| crystal | system | functional | remark | segregation energy from the same sort of site in bulk RuAl (negative if bound) at the most stable site [eV] |
|---|---|---|---|---|
| Σ3 (111)[1-10] symmetric tilt grain boundary of CsCl-structured RuAl with substitutional Mn on Ru sites | solute coverage of 1.62 nm⁻² | DFT (r2SCAN) | not checked against measurements | -0.05 |